Computed values

Formula; Method; Remark; Result
the gas-phase ion-pair formation e⁻ + SbH2(OiPr) → SbH2⁻ + OiPr⁺ (rearranged) + e⁻; PBE0-D3(BJ)//ωB97X-D3(BJ); not checked against measurements; thermochemical threshold at 0 K 6.97 eV
reaction Ir(C2H4)2(Cp)* + H* → Ir(C2H4)2* + CpH* on Al/Ir-terminated IrAl(110); RPBE//rev-vdW-DF2; DFT didn't follow the whole path; energy barrier measured from the isolated adsorbed reactants 1.72 eV
Zn in place of one Al atom 4.0 Å below the Al-terminated Al3Ti(110) surface; rev-vdW-DF2; this method missed its lab check on pure metals; Zn-for-Al substitution energy vs. solid zinc and aluminum 0.55 eV
dissociation of adsorbed CH3C(CH)O into adsorbed CH3CCH and O on the Ni/Si-terminated NiSi(111) surface; RPBE//rev-vdW-DF2; -; activation barrier relative to the adsorbed reactant 1.28 eV